According to r2SCAN meta-GGA, an O atom (bonded to 1 In and 2 Ga; 3.95 Å from the defect) at an O vacancy (charge 0; the missing O was bonded to 2 In and 2 Ga; nearest metals Ga at 1.6 Å, In at 2.0 Å, In at 2.2 Å, Ga at 2.2 Å and Zn at 3.5 Å) in amorphous oxide with a metal composition of In:Ga:Zn = 2:3:1 (remark: not checked against measurements; a learned potential made the glass; with the core hole its sign may differ) has an initial-state contribution to the O 1s binding energy shift from the average over O atoms in the defect-free film of 0.10 eV and an O 1s binding energy shift without final-state effects, relative to the same atom in the absence of the defect of -0.02 eV. According to HSE06 hybrid DFT, cobalt substituting for dysprosium in Dy$_{2}$O$_{3}$ (space group Ia$\bar{3}$) (site 8a, first coordination shell 6 × O, average site–O distance 2.28 Å) has a nearest-neighbour Co–O distance, charge state -1 of 2.18 Å, an off-center displacement of Co (charge state -1) of 0.04 Å, a nearest-neighbour Co–O distance, charge state -2 of 2.10 Å and an off-center displacement of Co (charge state -2) of 0.66 Å. According to optB88-vdW//rev-vdW-DF2, the reaction Mo((CH3)3CN)2(N(CH3)2)2* + H* → Mo((CH3)3CN)2(N(CH3)2)* + HN(CH3)2* on Mo/Si-terminated tetragonal MoSi2(110) (remark: this method puts whole depositions too far uphill) has a reaction energy E$_{rxn}$, non-interacting separate adsorbates of -1.29 eV. At the r2SCAN+rVV10 level, wz-Zn$_{0.67}$Mg$_{0.33}$O with Si and compensating vacancies on 2.08% and 2.08% of the cation lattice sites, respectively (no applied stress, one quasirandom Zn$_{30}$Mg$_{16}$SiO$_{48}$ supercell, single-domain homogeneous reversal by way of the h-BN-type structure) (remark: not checked against measurements) shows an activation barrier for ferroelectric switching of 43.7 meV per formula unit, a reaction energy of polarization switching, E$_{final}$ − E$_{initial}$, without dopant rearrangement of 0.9 meV per formula unit and a spontaneous polarization P$_{s}$ (half the switched charge along c) of 81.9 μC/cm². According to HSE06 hybrid DFT, Hf on Si's site next to Mg on Si's site in alpha-quartz SiO2 (space group P3221) (in its lowest form at each charge) (remark: the pair may not be bound; depends on the cell's size; not checked against measurements) has a pressure coefficient of the (-1/-2) charge transition level with respect to the valence band edge of 36 meV/GPa and a d[E$_{C}$ − ε(-1/-2)]/dP of 69 meV/GPa. At the B2GP-PLYP-D3(BJ)//ωB97X-D3(BJ) level, gaseous NiH(iPr-amd) (name: (N,N'-diisopropylacetamidinato)hydridonickel) (remark: not checked against measurements) shows a vertical ionisation energy (VIE) of 7.61 eV, a vertical electron affinity EA_v of 1.33 eV, an EA (adiabatic) of 1.59 eV and a negative-ion vertical detachment energy of 1.73 eV. At the rev-vdW-DF2 level, the reaction AlI3* → AlI2* + I* on Al-terminated θ-CuAl2(001) precovered with 2.2 Me-amd per nm² (1.83 nm² cell, Me-amd: N,N'-dimethylacetamidinate) (remark: this method missed its lab check on clean surfaces' barriers; the layer has a lower arrangement that the search missed; the layer rearranges into a higher form than its reference, and a lower one may exist) shows an E$_{TS}$ − E(gas-phase reactant) of -2.13 eV. At the PBEsol (partly with r2SCAN force constants) + T-matrix and Boltzmann transport level, a platinum interstitial in β-Si$_{3}$N$_{4}$ (defect charge q = 0, n$_{def}$ = 1 × 10^20 cm^-3, orientation-averaged) (remark: the same calculation in r2SCAN missed its lab check; may not be converged in the phonon mesh; the change in the bonds probably reaches beyond the atoms calculated; this method makes the pure crystal's conductivity far too high) shows an increase in thermal resistivity at room temperature of 6.2 m K/kW.